We ran rev-vdW-DF2 on the band of the Si-O stretch of O bonded to Hf and Si (one mode per cell) at the reacting site before the step O-H* + (O)2Hf(NEtMe)2* → (O)3Hf(NEtMe)* + HNEtMe (earlier: Hf(NEtMe)4 binds at O-H and loses NEtMe as HNEtMe, then the grafted group loses NEtMe as HNEtMe to another O-H) on amorphous SiO2 with 4.1 OH per nm² (1.5 nm² cell) (remark: one small patch, and a learned potential made the glass) and found that its average length of the stretching bonds is 1.624 angstrom.